Simulation summary

Compound	Space group	System	Method	Electronic DOS in a window of about ±0.4 eV centered on the Fermi energy [states/eV per atom]
Mg₂Ni₃P	R3̄m, No. 166	neutral P-on-Mg antisite, 24-atom cell	PBEsol	0.515